DFT results

orthorhombic Bi2O2IBr (Pmn21) by GGA-PBEsol → formation energy from the elements -1.1 eV per atom
CoCuAl2 (Cmme) by DFT-LDA (remark: doubtful: it includes the strain energy of another functional's geometry) → formation energy from the elements -0.4 eV per atom
cubic Zn3Pb (Pm-3m) by GGA-PBEsol → formation energy from the elements 0.2 eV per atom
cotunnite-type PbF2 by DFT-LDA (remark: doubtful: it includes the strain energy of another functional's geometry) → formation energy from the elements -2.6 eV per atom [experimental value: formation enthalpy -2.294 eV/atom (orthorhombic)]
tetragonal BaAg2O2 (I41/amd) by GGA-PBE (remark: doubtful: it includes the strain energy of another functional's geometry) → formation energy from the elements -1.1 eV per atom
triclinic TiGeSi2N4O2 (P1) by SevenNet-l3i5 (machine-learned potential) → formation energy from the elements -1.4 eV per atom
tetragonal Co2NiSi6 (I4/mmm) by r2SCAN meta-GGA → formation energy from the elements -0.4 eV per atom
HfSn2Se6 (C2/m) by optB88-vdW (remark: doubtful: it includes the strain energy of another functional's geometry) → formation energy from the elements -0.6 eV per atom
bulk Janus 3R-MoSSe, freestanding sheet, 1 layer by PET-OMAD-S+D3(BJ) (machine-learned potential) → formation energy from the elements -0.7 eV per atom
NbSSe (R3m) by optB88-vdW (remark: doubtful: it includes the strain energy of another functional's geometry) → formation energy from the elements -1.1 eV per atom
rhombohedral SnBiSbTe4 (R3m) by PET-OMat-S (machine-learned potential) (remark: doubtful: it includes the strain energy of another functional's geometry) → formation energy from the elements -0.2 eV per atom
orthorhombic MgBi2O6 (Pmn21) by GGA-PBE (remark: doubtful: it includes the strain energy of another functional's geometry) → formation energy from the elements -1.1 eV per atom